We ran AM05 on the point defect S_I in cubic LiI (sublattice concentration 1/27) (remark: doubtful: it includes the strain energy of another functional's geometry) and found that its substitution energy is 1.95 eV.
When Cd₃S₂Te (Imm2) is calculated with HSE, the calculated minimum direct energy gap is 1.386 eV.
When a (110)-oriented Ti₅Rh₄Pt surface (P4/mmm) (thickness t = 6.1 Å) is calculated with r²SCAN, the nearest-neighbor distance averaged over all atoms is 2.603 Å, the film thickness (nucleus to nucleus) is 4.646 Å and the minimum interatomic distance is 2.513 Å.
When the neutral point defect Se_Te in Sc₂TeSe (P6̄m2) (supercell size: 48 atoms) is calculated with GGA-PBEsol, the DOS within ~0.4 eV of EF is 0.733 states/eV per atom.
When FeGaGe (Fddd) is calculated with HSE, the net magnetic moment μ is 0.59 Bohr magnetons per atom.
When a (112̄0)-oriented Ti₄InC₂P surface (P6̄m2) (thickness t = 6.2 Å) is calculated with r²SCAN, the DOS within ~0.2 eV of EF is 0.611 states/eV per atom.
When a 2D sheet of HfPt₂S₂Se₄ (C2/m) (2-layer slab) is calculated with HISS+SOC (remark: doubtful: the cells may differ in a second way, such as a distortion that only some of them made, so their differences needn't come from the stated change), the calculated minimum direct energy gap is 2.179 eV.
We ran TASK on a 2D sheet of Pd₂Se₃ (Cmcm) (3-layer slab) and found that its calculated minimum direct energy gap is 0.648 eV.
When the point defect P_As in Cu₃AsSe₄ (P4̄3m) (sublattice concentration 1/8) is calculated with r²SCAN, the DOS within ~0.4 eV of EF is 0.401 states/eV per atom.
We ran HSE on a (010)-oriented RbSnCl₃ surface (Amm2) (thickness t = 15.2 Å) (remark: doubtful: it includes the strain energy of another functional's geometry) and found that its surface energy per unit area is -0.08 J m-2.
When the (100) surface of MgScHf (P4/nmm) (6.3 Å film) is calculated with BEEF-vdW (remark: doubtful), the DOS within ~0.2 eV of EF is 1.418 states/eV per atom.
When a thin (110)-oriented layer of MgRu₂Al₃ (thickness ≈ 9 Å, indices referred to the ordered cell) is calculated with rMS-RPBEl, the DOS within ~0.2 eV of EF is 0.484 states/eV per atom.
We ran r²SCAN on Ti substituting for Ta (site 3 of 3) in HfTa3C3 (R3m) (1 in 12) and found that its cell parameter a is 3.162 Å, its lattice parameter c is 30.68 Å, its mean dopant–neighbour distance over the 3 closest atoms is 2.138 Å and its ΔV/V (per-atom volumes) is -0.182 %.
When the point defect Mg_In in InGa₂As₃ (C222₁) (sublattice concentration 1/4) is calculated with HSE (remark: doubtful: it includes the strain energy of another functional's geometry), the substitution energy is 0.43 eV.
When a 2D sheet of W₃MoS₇Se (Pm) (1-layer slab) is calculated with HSE06@PBE, the calculated minimum direct energy gap is 2.242 eV.
When a (100)-oriented LaCuGa₃ surface (I4mm) (thickness t = 6.4 Å) is calculated with MACE-MPA-0 (machine-learned potential), the surface energy per unit area is 1.00 J m-2.